First-principles data

We ran r²SCAN with HSE06 band edges on a-Al2O3 with a largely disordered Pb overlayer, with 7 interfacial O atoms per nm² (remark: a learned potential made the glass; doubtful) and found that its Φ_Bp is 3.259 eV.

We ran r2SCAN meta-GGA on Zr3Au on ZnO(0001) and found that its interface energy per unit area is -4.73 J/m^2.

When the In0.125Al0.875N/Al0.375Ga0.625N heterojunction, (0001) orientation, at the in-plane lattice constant of GaN is calculated with HSE06 + spin-orbit coupling (remark: this method failed a lab check: barrier for holes), the hole barrier from the first layer into the second layer is -0.230 eV.

When Mo2N/Ge(001) is calculated with r2SCAN meta-GGA, the interface energy per unit area is 1.03 J/m^2.